DFT results

Compound & Case & Functional & Remark & Result \\
\hline
VN on diamond(111) & - & r2SCAN with HSE06 band edges & this method failed its lab check & n-type barrier height 4.29 eV; p-type barrier height 1.00 eV \\
NdSb(100) [Fm$\bar{3}$m] deposited on SrTiO$_3$(100) [Pm$\bar{3}$m] & - & r2SCAN+rVV10 & - & shortest distance across the interface 2.45 angstrom; interface dipole potential -0.10 eV \\
InSb(110) [F$\bar{4}$3m]/Cu$_2$SnS$_3$(010) [Cc] interface & - & r2SCAN+rVV10 with HSE06 band edges & - & barrier height for holes going from InSb to Cu$_2$SnS$_3$ 0.25 eV; barrier height for electrons going from Cu$_2$SnS$_3$ to InSb -0.27 eV \\
Al-doped Y$_3$Si$_5$(0001)/Si(111) interface (Al on Si site) & at a coverage of 1.3 × 10¹⁴ atoms cm⁻² & HSE & the reference site may not be converged; an idealized interface; the same calculation in r2SCAN failed its lab check & segregation energy from bulk Si -1.08 eV; impurity segregation energy (interface minus bulk Y$_3$Si$_5$) 0.04 eV; solute partitioning energy from silicon into Y$_3$Si$_5$ -1.12 eV \\
In(101)/1L-PbI$_2$ junction & - & r2SCAN+rVV10 with HSE06 band edges & this method failed a lab check: a barrier's change between two contacts, against spectra & p-type barrier height 2.835 eV \\
NbGa$_3$/ZnSe(001) & - & r2SCAN with HSE06 band edges & this method failed its lab check & n-type barrier height 0.76 eV; p-type barrier height 1.53 eV \\
SiTe$_2$(0001) [P$\bar{3}$m1] deposited on CaZrO$_3$(001) [Pnma] & - & r2SCAN+rVV10 & - & shortest distance across the interface 3.05 angstrom; interface dipole potential 0.06 eV \\
CoSb$_3$(110) [Im$\bar{3}$] contacted by Ir(110) [Fm$\bar{3}$m] & - & r2SCAN+rVV10 with HSE06 band edges & this method failed a lab check: a barrier's change between two metals on one substrate & n-type barrier height 0.54 eV; p-type barrier height 0.26 eV \\
As in place of P at the interface of Au(001) on InP(001) & 0.72×10¹⁴ per cm² & r²SCAN & an idealized interface; this method failed its lab check on Si and Ge & impurity segregation energy (interface minus bulk InP) -0.06 eV; n-type SBH modulation by the interfacial dopant, relative to the undoped contact -0.01 eV \\
GdSi/AlAs(001) & - & r²SCAN & - & interfacial energy σ 0.08 J m-2 \\
ErSi/AlGaSb$_2$(110) & - & r2SCAN with HSE06 band edges & this method failed a lab check: a barrier's change between two contacts on one III–V crystal; this method failed a lab check: a barrier's change between two nitrides or other such compounds on Si or Ge; 4f levels left out & n-type barrier height 0.21 eV; p-type barrier height 0.64 eV \\
NbGe2 on H-terminated diamond(110) & - & r2SCAN with HSE06 band edges & this method failed its lab check & n-type barrier height 4.85 eV; p-type barrier height 0.44 eV \\
AgI(110) [F$\bar{4}$3m] contacted by MgAu(110) [Pm$\bar{3}$m] & - & r2SCAN+rVV10 with HSE06 band edges & this method failed a lab check: a barrier's change between two metals on one substrate & n-type barrier height 0.77 eV; p-type barrier height 1.50 eV \\
MgSiAs$_2$(101) [I$\bar{4}$2d]/CdGeAs$_2$(101) [I$\bar{4}$2d] interface, fit 2 & - & r2SCAN+rVV10 with dielectric-dependent hybrid r2SCAN band edges & not checked against measurements & barrier height for holes going from MgSiAs$_2$ to CdGeAs$_2$ -0.71 eV; barrier height for electrons going from CdGeAs$_2$ to MgSiAs$_2$ 0.81 eV \\
TaSe$_2$/1L-PtS$_2$ junction & - & r2SCAN+rVV10 & - & unrelaxed W$_{sep}$ 0.315 J m-2; height of the monolayer above the substrate surface 3.123 angstrom; contact work function 5.619 eV; change in vacuum level upon adsorption of the 2D material -0.008 eV \\
Pd(001)/ZrSiO$_4$(101) & - & r2SCAN+rVV10 & - & interfacial spacing d 2.09 angstrom \\